Ba$_2$La$_2$Co$_4$O$_{11}$ (001) (Pmmm, No. 47), outermost layer 2 O, subsurface Ba, from the bulk band edges / HSE06 hybrid DFT / ionization potential 3.87 eV
C14H8AgN5 (C2/c), (13-1) surface, NH termination above H, H, NH and 2 H, from the bulk band edges / r2SCAN+rVV10 / ionization potential 5.53 eV
K$_2$Nb$_3$O$_5$Cl$_7$ (100) (C2/c, No. 15), outermost layer K, subsurface 3 Cl, from the bulk band edges / HSE06 hybrid DFT / ionization potential 7.92 eV
Ba$_2$H$_3$I (10$\bar{1}$0) (P$\bar{3}$m1, No. 164), outermost layer a half-occupied layer of HI, subsurface BaH, from the bulk band edges / HSE06 hybrid DFT / ionization potential 4.93 eV
BaCuSi$_2$P$_3$ (10$\bar{2}$) (P2$_1$/m, No. 11), outermost layer BaCu, subsurface Si$_2$P, from the bulk band edges / HSE06 hybrid DFT / ionization potential 4.08 eV
Ba2Ni2ClF7 (P21/m), (100) surface, ending in 2 F over 2 F and Ba, from the bulk band edges / r2SCAN+U / ionization potential 6.94 eV
ZnRhF$_6$ (0001) (R$\bar{3}$, No. 148), outermost layer 3 F, subsurface Rh, from the bulk band edges / HSE06 hybrid DFT / ionization potential 10.26 eV
Ag$_2$Ti$_2$P$_2$S$_{11}$ (101) (Pnma, No. 62), outermost layer 2 S, subsurface AgS, from the bulk band edges / HSE06 hybrid DFT / ionization potential 6.28 eV
GaAl(BO$_3$)$_2$ (01$\bar{1}$2) (R$\bar{3}$, No. 148), outermost layer a half-occupied layer of B$_2$O$_2$, subsurface 2 O, from the bulk band edges / r2SCAN meta-GGA / ionization potential 8.85 eV
Ga$_2$GeO$_4$ (010) (Ama2, No. 40), outermost layer Ge, subsurface 2 O, from the bulk band edges / HSE06 hybrid DFT / ionization potential 7.16 eV
β-barium hexafluorozirconate (110), outermost layer 2 F, subsurface F, from the bulk band edges / r2SCAN meta-GGA / ionization potential 9.09 eV
Sr$_2$NdBiO$_6$ (001) (P2$_1$/c, No. 14), outermost layer O, subsurface 2 Sr, from the bulk band edges / HSE06 hybrid DFT (remark: 4f levels left out) / ionization potential 5.45 eV
Gd$_2$Mo$_2$O$_7$ (100) (I4$_1$/a, No. 88), outermost layer a half-occupied layer of O, subsurface a half-occupied layer of GdMo, a half-occupied layer of O and GdMoO$_3$, from the bulk band edges / HSE06 hybrid DFT / ionization potential 3.97 eV
stillwellite-type BaBAsO$_5$ (11$\bar{2}$0), outermost layer a half-occupied layer of O, subsurface BaAs (out of BaBAs), 2 O and 2 B, from the bulk band edges / HSE06 hybrid DFT / ionization potential 8.06 eV
SrCaZnSbAs (130) (Cmc2$_1$, No. 36), outermost layer Ca, subsurface Zn, from the bulk band edges / HSE06 hybrid DFT / ionization potential 3.27 eV
Sc2Se2S (C2/m), (010) surface, ending in ScSe2 over Sc2S2, from the bulk band edges / r2SCAN meta-GGA / ionization potential 5.50 eV
tetragonal silver indium sulfide (101), outermost layer S, subsurface In, from the bulk band edges / HSE06 hybrid DFT / ionization potential 6.43 eV
C$_{12}$H$_{10}$Dy$_2$O$_{16}$ (1$\bar{1}$0) (P$\bar{1}$, No. 2), outermost layer HO, subsurface H and H, from the bulk band edges / HSE06 hybrid DFT (remark: 4f levels left out) / ionization potential 8.15 eV
RuP$_3$ (100) (P$\bar{1}$, No. 2), outermost layer P, subsurface 2 P, from the bulk band edges / r2SCAN meta-GGA / ionization potential 5.24 eV
Tl$_2$Zr$_3$OF$_{12}$ (01$\bar{1}$2) (R$\bar{3}$m, No. 166), outermost layer Tl$_2$F$_2$, subsurface 2 F, Zr, F, TlF$_2$ and F, from the bulk band edges / HSE06 hybrid DFT / ionization potential 7.26 eV
CaBi$_2$PdO$_6$ (10$\bar{1}$4) (R3, No. 146), outermost layer O, subsurface O, O and 2 Bi, from the bulk band edges / HSE06 hybrid DFT / ionization potential 6.66 eV
LiTaO$_2$ (10$\bar{1}$0) (P6$_3$/mmc, No. 194), outermost layer Ta (out of TaO$_2$), subsurface 2 O (out of TaO$_2$) and 2 Li, from the bulk band edges / r2SCAN meta-GGA / ionization potential 4.00 eV
Ba$_2$MnTaO$_6$ (001) (I4/mmm, No. 139), outermost layer O, subsurface 2 Ba, from the bulk band edges / r2SCAN+U / ionization potential 3.17 eV
β-molybdenum trioxide (010), outermost layer O, subsurface a half-occupied layer of O and Mo, from the bulk band edges / HSE06 hybrid DFT / ionization potential 9.24 eV [measured: MoO3 (Pnma): ionisation energy = 9.5 eV]
BaPdWO$_6$ (11$\bar{2}$0) (P312, No. 149), outermost layer O, subsurface O, from the bulk band edges / r2SCAN meta-GGA / ionization potential 6.74 eV
Sr3Cu2Fe2O5S2 (I4/mmm), (101) surface, ending in half a plane of Sr over O, from the bulk band edges / HSE06 hybrid DFT / ionization potential 3.72 eV
CuGaSeS (010) (Cc, No. 9), outermost layer GaSeS, subsurface Cu, from the bulk band edges / HSE06 hybrid DFT / ionization potential 5.77 eV
Dion–Jacobson CsBiNb2O7, (210) facet, terminated by a half-occupied layer of O, with NbO2 beneath, from the bulk band edges / r2SCAN meta-GGA / ionization potential 7.38 eV
spinel zinc indate (111) (Fd$\bar{3}$m, No. 227), outermost layer a half-occupied layer of In, subsurface Zn, from the bulk band edges / HSE06 hybrid DFT / ionization potential 5.92 eV
Ca$_5$CoO$_6$ (131) (C2/m, No. 12), outermost layer Ca$_5$CoO$_6$, subsurface Ca$_5$CoO$_6$, from the bulk band edges / r2SCAN+U / ionization potential 4.17 eV
In$_2$S$_3$ (indium sulfide) (I4$_1$/amd, No. 141), (001) slab, outermost layer 2 S, subsurface 2 In, 2 S and In, from the bulk band edges / r2SCAN meta-GGA / ionization potential 6.32 eV
Sr3Pt2O6 (C2/c), (001) surface, ending in O over SrPt, from the bulk band edges / HSE06 hybrid DFT / ionization potential 5.04 eV